Co5Pd2 [C2/m], +3% biaxial strain in the (100) plane, other dimensions held by PBEsol (remark: doubtful) -> energy difference ΔE with respect to the unstrained lattice 29.71 meV per atom
Ga₃O₄ [#227], uniaxial strain ε = +1.6% along [001] by GFN1-xTB (tight binding) -> energy difference ΔE with respect to the unstrained lattice 1.036 meV per atom, σ_uniaxial (tensile > 0) 1.764 GPa